Relaxed structures from a DFT study of the reaction ZnEt2 → ZnEt* + Et* (dissociative adsorption) on bare Nb(110)

They can include metastable forms and reference structures, such as a clean host or a free molecule. Learned potentials proposed many of the starting structures, and made any amorphous part.

A slab (C4H10Nb64Zn), relaxed in r2SCAN+rVV10 with the first 32 atoms held:
79
Lattice="11.4108 0 0 -3.8036 10.7582 0 0 0 25" pbc="T T F"
Nb 0.951 1.345 6
Nb 3.804 1.345 6
Nb 6.656 1.345 6
Nb 9.509 1.345 6
Nb 0 4.034 6
Nb 2.853 4.034 6
Nb 5.705 4.034 6
Nb 8.558 4.034 6
Nb -0.951 6.724 6
Nb 1.902 6.724 6
Nb 4.755 6.724 6
Nb 7.607 6.724 6
Nb -1.902 9.413 6
Nb 0.951 9.413 6
Nb 3.804 9.413 6
Nb 6.656 9.413 6
Nb 0 0 8.329
Nb 2.853 0 8.329
Nb 5.705 0 8.329
Nb 8.558 0 8.329
Nb -0.951 2.69 8.329
Nb 1.902 2.69 8.329
Nb 4.755 2.69 8.329
Nb 7.607 2.69 8.329
Nb -1.902 5.379 8.329
Nb 0.951 5.379 8.329
Nb 3.804 5.379 8.329
Nb 6.656 5.379 8.329
Nb -2.853 8.069 8.329
Nb 0 8.069 8.329
Nb 2.853 8.069 8.329
Nb 5.705 8.069 8.329
Nb 0.944 1.341 10.637
Nb 4.755 6.729 10.638
Nb 7.604 6.719 10.649
Nb 6.661 9.412 10.649
Nb 6.659 1.344 10.694
Nb 9.501 1.345 10.661
Nb 3.814 1.351 10.691
Nb 0.001 4.042 10.669
Nb 2.86 4.028 10.685
Nb 5.705 4.024 10.691
Nb 8.557 4.031 10.656
Nb -0.951 6.723 10.662
Nb 1.896 6.715 10.668
Nb -1.894 9.42 10.652
Nb 0.956 9.414 10.655
Nb 3.8 9.418 10.66
Nb 6.623 5.379 12.849
Nb 2.866 0.031 12.857
Nb 1.852 2.689 12.858
Nb 7.662 2.661 12.897
Nb 10.434 2.693 12.896
Nb 0.936 5.387 12.946
Nb 3.787 5.414 12.871
Nb 9.491 5.385 12.896
Nb -2.851 8.068 12.886
Nb -0.006 8.081 12.894
Nb 2.844 8.075 12.893
Nb 5.712 8.068 12.889
Nb 1.947 10.71 12.89
Nb 4.809 10.714 12.918
Nb -3.793 10.75 12.888
Nb 4.728 2.724 13.216
H 5.828 2.454 14.96
Zn 3.012 3.872 15.106
C 4.862 2.733 15.522
H 4.198 0.678 15.825
H 5.206 3.578 16.13
C 4.476 1.558 16.413
H 1.425 5.217 16.566
C 2.166 4.447 16.799
H 3.616 1.815 17.037
H 5.295 1.27 17.081
H 1.61 3.586 17.186
H 3.749 5.808 17.434
C 3.18 4.958 17.819
H 3.902 4.187 18.101
H 2.694 5.291 18.743

A slab (C4H10Nb64Zn), relaxed in r2SCAN+rVV10 with the first 32 atoms held:
79
Lattice="11.4108 0 0 -3.8036 10.7582 0 0 0 25" pbc="T T F"
Nb 0.951 1.345 6
Nb 3.804 1.345 6
Nb 6.656 1.345 6
Nb 9.509 1.345 6
Nb 0 4.034 6
Nb 2.853 4.034 6
Nb 5.705 4.034 6
Nb 8.558 4.034 6
Nb -0.951 6.724 6
Nb 1.902 6.724 6
Nb 4.755 6.724 6
Nb 7.607 6.724 6
Nb -1.902 9.413 6
Nb 0.951 9.413 6
Nb 3.804 9.413 6
Nb 6.656 9.413 6
Nb 0 0 8.329
Nb 2.853 0 8.329
Nb 5.705 0 8.329
Nb 8.558 0 8.329
Nb -0.951 2.69 8.329
Nb 1.902 2.69 8.329
Nb 4.755 2.69 8.329
Nb 7.607 2.69 8.329
Nb -1.902 5.379 8.329
Nb 0.951 5.379 8.329
Nb 3.804 5.379 8.329
Nb 6.656 5.379 8.329
Nb -2.853 8.069 8.329
Nb 0 8.069 8.329
Nb 2.853 8.069 8.329
Nb 5.705 8.069 8.329
Nb 0.947 1.341 10.638
Nb 4.755 6.731 10.637
Nb -1.9 9.419 10.648
Nb 6.659 9.408 10.648
Nb 3.811 1.346 10.689
Nb 6.658 1.342 10.696
Nb 9.504 1.347 10.66
Nb 0.008 4.042 10.669
Nb 2.862 4.03 10.688
Nb 5.701 4.023 10.695
Nb 8.561 4.028 10.658
Nb -0.951 6.724 10.66
Nb 1.892 6.723 10.669
Nb 7.604 6.714 10.651
Nb 0.952 9.417 10.652
Nb 3.8 9.421 10.66
Nb 2.833 0.035 12.857
Nb 1.871 2.684 12.878
Nb 7.672 2.66 12.894
Nb 10.451 2.695 12.893
Nb 0.934 5.397 12.943
Nb 3.78 5.427 12.856
Nb 6.63 5.364 12.85
Nb 9.502 5.381 12.893
Nb -2.853 8.068 12.887
Nb -0.015 8.088 12.894
Nb 2.833 8.095 12.896
Nb 5.717 8.062 12.887
Nb 1.946 10.709 12.894
Nb 4.814 10.723 12.916
Nb 7.609 10.748 12.892
Nb 4.703 2.685 13.22
H 5.179 1.643 14.988
Zn 3.09 3.943 15.115
C 4.79 2.582 15.52
H 6.737 3.571 15.557
H 4.095 2.133 16.241
C 5.944 3.26 16.249
H 1.626 5.536 16.443
C 2.185 4.641 16.731
H 5.605 4.167 16.755
H 6.398 2.604 16.999
H 1.438 3.878 16.983
H 3.828 5.704 17.695
C 3.094 4.927 17.922
H 3.646 4.04 18.24
H 2.52 5.273 18.79

A slab (C4H10Nb64Zn), relaxed in r2SCAN+rVV10 with the first 32 atoms held:
79
Lattice="11.4108 0 0 -3.8036 10.7582 0 0 0 25" pbc="T T F"
Nb 0.951 1.345 6
Nb 3.804 1.345 6
Nb 6.656 1.345 6
Nb 9.509 1.345 6
Nb 0 4.034 6
Nb 2.853 4.034 6
Nb 5.705 4.034 6
Nb 8.558 4.034 6
Nb -0.951 6.724 6
Nb 1.902 6.724 6
Nb 4.755 6.724 6
Nb 7.607 6.724 6
Nb -1.902 9.413 6
Nb 0.951 9.413 6
Nb 3.804 9.413 6
Nb 6.656 9.413 6
Nb 0 0 8.329
Nb 2.853 0 8.329
Nb 5.705 0 8.329
Nb 8.558 0 8.329
Nb -0.951 2.69 8.329
Nb 1.902 2.69 8.329
Nb 4.755 2.69 8.329
Nb 7.607 2.69 8.329
Nb -1.902 5.379 8.329
Nb 0.951 5.379 8.329
Nb 3.804 5.379 8.329
Nb 6.656 5.379 8.329
Nb -2.853 8.069 8.329
Nb 0 8.069 8.329
Nb 2.853 8.069 8.329
Nb 5.705 8.069 8.329
Nb 3.801 1.337 10.635
Nb 7.61 6.727 10.637
Nb -1.905 9.417 10.647
Nb 6.654 9.409 10.648
Nb 6.664 1.349 10.671
Nb 9.51 1.345 10.665
Nb 0.953 1.355 10.651
Nb -0.001 4.04 10.656
Nb 2.856 4.047 10.693
Nb 5.698 4.038 10.685
Nb 8.549 4.027 10.67
Nb -0.947 6.722 10.66
Nb 1.9 6.726 10.693
Nb 4.745 6.721 10.689
Nb 0.953 9.404 10.66
Nb 3.803 9.41 10.654
Nb 4.769 2.639 12.848
Nb 0.004 -0.001 12.889
Nb 2.843 0.006 12.888
Nb -0.931 2.687 12.892
Nb 1.924 2.712 12.858
Nb -1.899 5.376 12.89
Nb 0.894 5.407 12.891
Nb 6.69 5.382 12.871
Nb 5.716 8.044 12.854
Nb -0.063 8.105 12.916
Nb 2.811 8.11 12.897
Nb 8.551 8.075 12.894
Nb 1.914 10.731 12.886
Nb 4.774 10.737 12.895
Nb 7.623 2.675 12.957
Nb 3.847 5.372 13.215
H 3.235 6.292 14.976
Zn 5.481 4.12 15.098
C 3.81 5.469 15.537
H 7.666 1.932 15.763
H 2.094 4.152 15.817
H 4.489 6.068 16.155
H 8.384 3.459 16.279
C 2.818 4.713 16.415
C 7.646 2.7 16.553
C 6.254 3.293 16.719
H 5.543 2.52 17.031
H 3.339 3.995 17.053
H 2.259 5.39 17.069
H 8.007 2.206 17.462
H 6.249 4.064 17.499

A slab (C4H10Nb64Zn), relaxed in r2SCAN+rVV10 with the first 32 atoms held:
79
Lattice="11.4108 0 0 -3.8036 10.7582 0 0 0 25" pbc="T T F"
Nb 0.951 1.345 6
Nb 3.804 1.345 6
Nb 6.656 1.345 6
Nb 9.509 1.345 6
Nb 0 4.034 6
Nb 2.853 4.034 6
Nb 5.705 4.034 6
Nb 8.558 4.034 6
Nb -0.951 6.724 6
Nb 1.902 6.724 6
Nb 4.754 6.724 6
Nb 7.607 6.724 6
Nb -1.902 9.413 6
Nb 0.951 9.413 6
Nb 3.804 9.413 6
Nb 6.656 9.413 6
Nb 0 0 8.329
Nb 2.853 0 8.329
Nb 5.705 0 8.329
Nb 8.558 0 8.329
Nb -0.951 2.69 8.329
Nb 1.902 2.69 8.329
Nb 4.754 2.69 8.329
Nb 7.607 2.69 8.329
Nb -1.902 5.379 8.329
Nb 0.951 5.379 8.329
Nb 3.804 5.379 8.329
Nb 6.656 5.379 8.329
Nb -2.853 8.069 8.329
Nb 0 8.069 8.329
Nb 2.853 8.069 8.329
Nb 5.705 8.069 8.329
Nb 8.564 4.038 10.635
Nb -0.956 6.725 10.649
Nb -1.9 9.418 10.648
Nb 0.948 9.41 10.638
Nb 0.952 1.348 10.652
Nb 6.65 1.35 10.684
Nb 9.507 1.337 10.67
Nb 3.804 1.355 10.689
Nb 0.009 4.035 10.659
Nb 2.851 4.035 10.693
Nb 5.695 4.026 10.691
Nb 1.905 6.721 10.66
Nb 4.748 6.723 10.655
Nb 7.599 6.719 10.65
Nb 3.806 9.424 10.672
Nb 6.655 9.413 10.665
Nb 7.662 2.686 12.849
Nb 2.877 0.001 12.854
Nb -0.924 2.685 12.884
Nb 1.85 2.714 12.894
Nb 6.641 5.349 12.855
Nb 0.895 5.425 12.916
Nb 3.758 5.423 12.891
Nb 9.501 5.385 12.889
Nb -0.011 8.074 12.893
Nb 2.856 8.066 12.889
Nb 5.714 8.053 12.891
Nb 8.557 8.066 12.888
Nb -3.777 10.747 12.892
Nb 1.909 10.724 12.872
Nb 4.768 10.748 12.965
Nb 4.78 2.656 13.215
H 3.711 2.95 14.971
Zn 6.501 1.533 15.102
C 4.669 2.658 15.538
H 9.295 0.214 15.762
H 5.382 4.696 15.848
H 4.313 1.817 16.143
H 4.298 9.768 16.253
C 5.06 3.83 16.433
C 4.76 10.715 16.545
C 7.531 1.061 16.723
H 8.015 1.987 17.056
H 5.889 3.553 17.088
H 4.227 4.146 17.07
H 6.8 0.79 17.493
H 5.343 10.527 17.453

A slab (C4H10Nb64Zn), relaxed in r2SCAN+rVV10 with the first 32 atoms held:
79
Lattice="11.4108 0 0 -3.8036 10.7582 0 0 0 25" pbc="T T F"
Nb 0.951 1.345 6
Nb 3.804 1.345 6
Nb 6.656 1.345 6
Nb 9.509 1.345 6
Nb 0 4.034 6
Nb 2.853 4.034 6
Nb 5.705 4.034 6
Nb 8.558 4.034 6
Nb -0.951 6.724 6
Nb 1.902 6.724 6
Nb 4.755 6.724 6
Nb 7.607 6.724 6
Nb -1.902 9.413 6
Nb 0.951 9.413 6
Nb 3.804 9.413 6
Nb 6.656 9.413 6
Nb 0 0 8.329
Nb 2.853 0 8.329
Nb 5.705 0 8.329
Nb 8.558 0 8.329
Nb -0.951 2.69 8.329
Nb 1.902 2.69 8.329
Nb 4.755 2.69 8.329
Nb 7.607 2.69 8.329
Nb -1.902 5.379 8.329
Nb 0.951 5.379 8.329
Nb 3.804 5.379 8.329
Nb 6.656 5.379 8.329
Nb -2.853 8.069 8.329
Nb 0 8.069 8.329
Nb 2.853 8.069 8.329
Nb 5.705 8.069 8.329
Nb 3.801 1.341 10.649
Nb -0.955 6.728 10.646
Nb 7.612 6.73 10.624
Nb -1.901 9.405 10.626
Nb 6.667 9.398 10.639
Nb 0.964 1.346 10.653
Nb 6.658 1.349 10.682
Nb 9.52 1.334 10.665
Nb -0.009 4.046 10.666
Nb 2.85 4.037 10.69
Nb 5.699 4.041 10.691
Nb 8.548 4.033 10.673
Nb 1.89 6.732 10.69
Nb 4.756 6.718 10.67
Nb 0.953 9.41 10.652
Nb 3.802 9.411 10.662
Nb 2.847 0.009 12.881
Nb 7.71 2.618 12.909
Nb -0.936 2.684 12.89
Nb 1.922 2.692 12.892
Nb 0.859 5.442 12.903
Nb 6.649 5.391 12.94
Nb 9.5 5.388 12.902
Nb 5.716 8.044 12.861
Nb -0.047 8.107 12.933
Nb 2.801 8.104 12.909
Nb 8.552 8.062 12.888
Nb -3.771 10.722 12.887
Nb 4.794 10.722 12.898
Nb 1.896 10.751 12.907
Nb 4.728 2.697 12.99
Nb 3.809 5.391 13.026
C 5.193 4.465 14.682
H 5.263 3.375 14.971
H 6.212 4.815 15.003
H 3.311 5.68 15.077
Zn 4.097 1.03 15.164
C 4.161 5.125 15.598
H 3.635 4.392 16.212
H 4.608 5.894 16.229
C 4.195 1.218 17.12
H 6.374 1.319 17.265
H 5.596 2.893 17.251
H 4.087 0.21 17.535
H 3.321 1.786 17.457
C 5.491 1.864 17.608
H 5.542 1.905 18.702

A slab (C4H10Nb64Zn), relaxed in r2SCAN+rVV10 with the first 32 atoms held:
79
Lattice="11.4108 0 0 -3.8036 10.7582 0 0 0 25" pbc="T T F"
Nb 0.951 1.345 6
Nb 3.804 1.345 6
Nb 6.656 1.345 6
Nb 9.509 1.345 6
Nb 0 4.034 6
Nb 2.853 4.034 6
Nb 5.705 4.034 6
Nb 8.558 4.034 6
Nb -0.951 6.724 6
Nb 1.902 6.724 6
Nb 4.755 6.724 6
Nb 7.607 6.724 6
Nb -1.902 9.413 6
Nb 0.951 9.413 6
Nb 3.804 9.413 6
Nb 6.656 9.413 6
Nb 0 0 8.329
Nb 2.853 0 8.329
Nb 5.705 0 8.329
Nb 8.558 0 8.329
Nb -0.951 2.69 8.329
Nb 1.902 2.69 8.329
Nb 4.755 2.69 8.329
Nb 7.607 2.69 8.329
Nb -1.902 5.379 8.329
Nb 0.951 5.379 8.329
Nb 3.804 5.379 8.329
Nb 6.656 5.379 8.329
Nb -2.853 8.069 8.329
Nb 0 8.069 8.329
Nb 2.853 8.069 8.329
Nb 5.705 8.069 8.329
Nb 5.706 4.037 10.648
Nb -0.961 6.74 10.639
Nb 7.606 6.733 10.623
Nb -1.907 9.408 10.623
Nb 6.658 9.408 10.646
Nb 0.96 1.346 10.672
Nb 3.808 1.339 10.691
Nb 6.658 1.343 10.688
Nb 9.518 1.332 10.665
Nb -0.01 4.045 10.664
Nb 2.851 4.03 10.683
Nb 8.545 4.034 10.652
Nb 1.905 6.724 10.664
Nb 4.752 6.726 10.654
Nb 0.95 9.419 10.671
Nb 3.814 9.405 10.691
Nb 7.588 2.685 12.887
Nb 10.444 2.694 12.889
Nb 1.796 2.76 12.906
Nb 0.912 5.416 12.898
Nb 3.818 5.375 12.921
Nb 6.663 5.376 12.869
Nb 9.476 5.413 12.883
Nb 2.904 8.029 12.906
Nb 5.751 8.029 12.935
Nb -2.846 8.075 12.887
Nb -0.01 8.094 12.861
Nb -3.796 10.748 12.9
Nb -0.945 10.746 12.939
Nb 4.846 10.692 12.903
Nb 4.769 2.686 12.993
Nb 1.895 10.753 13.025
C 4.316 0.908 14.688
H 3.298 0.552 15.005
H 4.249 1.994 14.987
H 2.393 10.44 15.066
Zn 5.49 4.323 15.158
C 5.353 0.239 15.593
H 5.885 0.966 16.208
H 1.103 10.226 16.223
H 7.63 2.805 16.762
H 7.989 4.504 16.986
C 5.856 4.051 17.07
C 7.324 3.701 17.313
H 5.195 3.258 17.438
H 5.577 4.961 17.61
H 7.536 3.515 18.372

A slab (C4H10Nb64Zn), relaxed in r2SCAN+rVV10 with the first 32 atoms held:
79
Lattice="11.4108 0 0 -3.8036 10.7582 0 0 0 25" pbc="T T F"
Nb 0.951 1.345 6
Nb 3.804 1.345 6
Nb 6.656 1.345 6
Nb 9.509 1.345 6
Nb 0 4.034 6
Nb 2.853 4.034 6
Nb 5.705 4.034 6
Nb 8.558 4.034 6
Nb -0.951 6.724 6
Nb 1.902 6.724 6
Nb 4.755 6.724 6
Nb 7.607 6.724 6
Nb -1.902 9.413 6
Nb 0.951 9.413 6
Nb 3.804 9.413 6
Nb 6.656 9.413 6
Nb 0 0 8.329
Nb 2.853 0 8.329
Nb 5.705 0 8.329
Nb 8.558 0 8.329
Nb -0.951 2.69 8.329
Nb 1.902 2.69 8.329
Nb 4.755 2.69 8.329
Nb 7.607 2.69 8.329
Nb -1.902 5.379 8.329
Nb 0.951 5.379 8.329
Nb 3.804 5.379 8.329
Nb 6.656 5.379 8.329
Nb -2.853 8.069 8.329
Nb 0 8.069 8.329
Nb 2.853 8.069 8.329
Nb 5.705 8.069 8.329
Nb 5.706 4.037 10.65
Nb -0.961 6.74 10.64
Nb 7.606 6.732 10.625
Nb -1.907 9.409 10.624
Nb 6.659 9.408 10.643
Nb 0.96 1.345 10.671
Nb 3.808 1.34 10.694
Nb 6.658 1.343 10.691
Nb 9.519 1.33 10.663
Nb -0.009 4.044 10.665
Nb 2.849 4.029 10.68
Nb 8.547 4.032 10.654
Nb 1.903 6.725 10.664
Nb 4.753 6.728 10.651
Nb 0.949 9.42 10.672
Nb 3.812 9.405 10.691
Nb 7.593 2.677 12.885
Nb 10.445 2.691 12.89
Nb 1.795 2.76 12.909
Nb 0.912 5.415 12.902
Nb 3.81 5.379 12.907
Nb 6.663 5.371 12.87
Nb 9.481 5.415 12.88
Nb 2.904 8.027 12.912
Nb 5.752 8.031 12.935
Nb -2.85 8.077 12.886
Nb -0.01 8.095 12.859
Nb -3.796 10.747 12.899
Nb 4.846 10.692 12.903
Nb -0.946 10.751 12.943
Nb 4.772 2.687 12.997
Nb 1.892 10.748 13.027
C 4.321 0.907 14.692
H 3.302 0.554 15.009
H 4.259 1.993 14.992
Zn 5.382 4.416 15.15
H 2.391 10.425 15.065
C 5.355 0.229 15.595
H 5.893 0.952 16.209
H 1.102 10.219 16.225
H 7.643 2.907 16.552
H 8.004 4.608 16.759
C 5.89 4.133 17.028
C 7.378 3.795 17.137
H 5.271 3.329 17.441
H 5.652 5.035 17.599
H 7.684 3.602 18.171

A slab (C4H10Nb64Zn), relaxed in r2SCAN+rVV10 with the first 32 atoms held:
79
Lattice="11.4108 0 0 -3.8036 10.7582 0 0 0 25" pbc="T T F"
Nb 0.951 1.345 6
Nb 3.804 1.345 6
Nb 6.656 1.345 6
Nb 9.509 1.345 6
Nb 0 4.034 6
Nb 2.853 4.034 6
Nb 5.705 4.034 6
Nb 8.558 4.034 6
Nb -0.951 6.724 6
Nb 1.902 6.724 6
Nb 4.754 6.724 6
Nb 7.607 6.724 6
Nb -1.902 9.413 6
Nb 0.951 9.413 6
Nb 3.804 9.413 6
Nb 6.656 9.413 6
Nb 0 0 8.329
Nb 2.853 0 8.329
Nb 5.705 0 8.329
Nb 8.558 0 8.329
Nb -0.951 2.69 8.329
Nb 1.902 2.69 8.329
Nb 4.754 2.69 8.329
Nb 7.607 2.69 8.329
Nb -1.902 5.379 8.329
Nb 0.951 5.379 8.329
Nb 3.804 5.379 8.329
Nb 6.656 5.379 8.329
Nb -2.853 8.069 8.329
Nb 0 8.069 8.329
Nb 2.853 8.069 8.329
Nb 5.705 8.069 8.329
Nb 8.566 4.038 10.642
Nb -0.963 6.728 10.645
Nb 4.752 6.729 10.647
Nb 7.596 6.72 10.642
Nb -1.906 9.426 10.642
Nb 0.942 9.407 10.643
Nb 6.658 9.412 10.643
Nb 0.952 1.346 10.677
Nb 3.81 1.348 10.688
Nb 6.669 1.331 10.672
Nb 9.507 1.344 10.653
Nb 0.006 4.029 10.68
Nb 2.852 4.032 10.695
Nb 5.7 4.023 10.686
Nb 1.893 6.721 10.662
Nb 3.804 9.407 10.657
Nb 0.013 0.002 12.869
Nb 2.857 0.012 12.878
Nb 7.662 2.654 12.912
Nb 10.433 2.697 12.897
Nb 0.847 5.445 12.886
Nb 3.734 5.363 12.926
Nb 6.659 5.362 12.874
Nb 9.461 5.398 12.894
Nb 5.694 8.034 12.88
Nb -0.03 8.096 12.892
Nb 2.835 8.052 12.905
Nb 8.536 8.077 12.88
Nb 1.959 10.7 12.913
Nb 4.773 10.736 12.922
Nb 4.838 2.61 12.993
Nb 1.938 2.71 13.056
C 3.385 3.691 14.687
H 4.311 3.145 15.022
H 3.603 4.749 14.998
H 1.468 2.527 15.094
Zn 6.642 1.348 15.153
C 2.238 3.215 15.576
H 1.649 4.05 15.958
H 2.59 2.602 16.408
C 6.552 1.349 17.117
H 4.382 1.198 17.273
H 4.99 2.853 17.355
H 6.768 0.329 17.451
H 7.363 1.982 17.49
C 5.201 1.82 17.649
H 5.152 1.786 18.743
